triclinic Ca4Be3(SeO4)F12 (space group P1)
functional: r²SCAN+rVV10
bulk modulus: 78 GPa

monoclinic SrSc7In8Te16 (space group C2/m)
functional: r2SCAN
bulk modulus: 35 GPa

KGdOF2 (space group Pnma)
functional: r2SCAN
bulk modulus: 67 GPa

rhombohedral Sr2Pd (space group R-3m)
functional: r²SCAN+rVV10
bulk modulus: 19 GPa

orthorhombic BaLaCuThS5 (space group Fmmm)
functional: r2SCAN
bulk modulus: 69 GPa

monoclinic Cu3Ga2IrO6 (space group C2/m)
functional: r2SCAN
bulk modulus: 177 GPa

monoclinic Pb2Ti3O8 (space group C2/m)
functional: r²SCAN+rVV10
bulk modulus: 95 GPa

rhombohedral Ba4Au2Br (space group R-3m)
functional: r²SCAN+rVV10
bulk modulus: 17 GPa

rhombohedral LaIr4Sn3Sb9 (space group R3)
functional: r²SCAN+rVV10
bulk modulus: 111 GPa

monoclinic LiAg3Ti2O6 (space group C2/m)
functional: r2SCAN
bulk modulus: 124 GPa

monoclinic Pd3Au7 (space group Cm)
functional: r2SCAN
bulk modulus: 164 GPa

rhombohedral MnGa (space group R-3m)
functional: r2SCAN
bulk modulus: 82 GPa

Er2ZnSi3 (space group Fmmm)
functional: r2SCAN
bulk modulus: 102 GPa

orthorhombic WCoP (space group Pnma)
functional: r2SCAN
bulk modulus: 291 GPa

monoclinic Ca2HfTiO6 (space group Pc)
functional: r2SCAN
bulk modulus: 157 GPa

CuTc2O8 (space group P-1)
functional: r²SCAN+U+rVV10
bulk modulus: 24 GPa

Cu3Zr8N12 (space group R-3m)
functional: PBEsol
bulk modulus: 175 GPa

Fe5Co6Ga (space group Immm)
functional: r2SCAN
bulk modulus: 203 GPa

rhombohedral Ag4Cd2Al3 (space group R3m)
functional: r2SCAN
bulk modulus: 92 GPa

Ba4BeO5 (space group P21)
functional: r2SCAN
bulk modulus: 50 GPa

monoclinic BaSr11Fe8O24 (space group C2/m)
functional: r²SCAN+U
bulk modulus: 120 GPa

monoclinic Ca2O(O2) (space group P2/c)
functional: r²SCAN+rVV10
bulk modulus: 106 GPa

α-lithium metaborate
functional: r2SCAN
bulk modulus: 62 GPa

rhombohedral MgNiF6 (space group R-3)
functional: r²SCAN+rVV10
bulk modulus: 53 GPa